Computed values

According to transition-state theory on optB88-vdW//r2SCAN+rVV10 (no better than guessing on published processes), the initial uptake of (cyclopentadienyl)tris(dimethylamido)hafnium after the inhibitor trichloro(propyl)silane (100 Pa; a full layer wherever it stays) on clean (111) surface of copper in comparison with amorphous SiO$_{2}$ bearing 4.1 OH per square nanometer (precursor at 10 Pa) (remark: r2SCAN+rVV10 missed its lab check on sticking probabilities; first steps on ideal surfaces, not a film's selectivity; one patch of a glass that a learned potential made; the slab has a lower form; this approach missed its lab check on selectivity; uptake on Cu(111) is rough) has a log10 of the ratio of the uptake rate on Cu(111) to that on SiO$_{2}$ at 150 °C of -0.1, a log10 of the ratio of the uptake rate on Cu(111) to that on SiO$_{2}$ at 250 °C of -0.8 and a log10 of the ratio of the uptake rate on Cu(111) to that on SiO$_{2}$ at 350 °C of -1.6.